DFT results

Compound; Symmetry; Case; Method; Remark; Result
Ta3Ru5; Pbam; -; r2SCAN; -; "density ρ 14.29 g/cc; E_hull (compound itself excluded from the hull) -47 meV atom⁻¹; cohesive energy of the solid 7.32 eV atom⁻¹; electronic density of states at the Fermi level N(E_F) 0.34 per eV per atom"
TaSi2N4; #194; -; r2SCAN; -; enthalpy of formation -1.2 eV atom⁻¹
ErGa6; P4/nbm; -; phonons alone in r2SCAN, at 300 K; -; mean free path of conduction electrons at 300 K with the r2SCAN meta-GGA 10.0 nm
TlNbI3Br2Cl(010); #1; -; r2SCAN+rVV10; may be polar; surface energy per unit area 0.2 J/m²
Y3Pd7Au2; #65; -; r2SCAN+rVV10; -; enthalpy of formation -0.9 eV atom⁻¹
LiMnF3; #161; -; r2SCAN+U; -; weak magnetisation μ0M 3.5 mT
Hg2As3P; #8; -; r2SCAN; -; average volume per atom 25 A^3/atom
Cu3TaTe4 (copper tantalum telluride); #215; temperature: 300, bands: hse06, carriers: holes, doping: 19; AMSET without the carriers' screening of phonons (r2SCAN's bands fitted to HSE06's, with spin-orbit coupling); -; "AMSET-calculated hole mobility μ_h at 300 K 625 cm² V⁻¹ s⁻¹; μ_h (AMSET, 300 K, second-best axis) 625 cm² V⁻¹ s⁻¹; polar optical phonon (POP) fraction of intrinsic hole scattering at 300 K 89 %; polar optical phonon scattering rate of holes in the pure crystal at 300 K 5.6 per ps; μ_p from AMSET at 300 K and 10¹⁹ holes/cm³ 209 cm² V⁻¹ s⁻¹; AMSET electrical conductivity at 300 K for a hole concentration of 10¹⁹ cm⁻³ 334 S/cm"
Hf(SeO3)2 (hafnium selenite); #147; -; r2SCAN; -; high-frequency dielectric constant ε_∞ 3.58
PdCrF5; #15; -; r2SCAN+U; -; computed minimum direct energy gap 1.33 eV
zinc-blende GaAs; F-43m; wavelength: 850, thickness: 600, diameter: 5, bias: 1.2, gap: HSE06, bands: hse06; AMSET (on HSE06's bands); -; "μ_n (photodiode) 6012.0 cm² V⁻¹ s⁻¹; mobility μ_p of holes in the photodiode material 349.8 cm² V⁻¹ s⁻¹"
ZrGeO4 (zirconium germanate); #88; -; r2SCAN; -; magnetization M 0.0 μB/atom